With r2SCAN+SOC, we obtain for Al5Ru3 in P2/m a cell volume per atom of 15.3 Å³ per atom.
Calculations on InRh3Mg2 in Cmmm with LDA yield a cell volume per atom of 14.9 Å³ per atom.